Calculated properties

1. Si(001)-(2×1) with SB steps having rebonded edges and H passivation away from the reaction site, reaction Si2H6(g) → SiH3* + SiH3* (dissociative adsorption) at the two atoms of the upper terrace's last dimer (bare Si and bare Si), 4.73 nm² cell: HSE06-D3(BJ)//r²SCAN+rVV10 with a CCSD(T) cluster correction (remark: not checked against measurements) E_ads of the unreacted molecule (negative = bound) -0.25 eV, energy of reaction, from isolated reactants to product -2.54 eV
2. amorphous SiO₂ with a surface OH concentration of 4.1 × 10¹⁴ cm⁻², etch step (*O)2SiF2 + H2O(g) → (*O)SiF2(OH) + *OH (H2O breaking the Si-O back bond), at a site where one Si atom starts bonded to F at 1.58, F at 1.58, O at 1.59, O at 1.61 Å, 1.45 nm² cell: HSE06-D3(BJ)//r²SCAN+rVV10 (remark: not checked against measurements; one patch of a glass that a learned potential made; one site of one small amorphous model; the reference surface relaxed to a lower form; the surface is metastable, as it has a lower form) adsorption energy E_ads prior to reaction, with negative values for exothermic adsorption -0.36 eV, reaction energy referenced to the separated reactants -0.22 eV, lowest reaction energy found among the sites, separated reactants to product -0.42 eV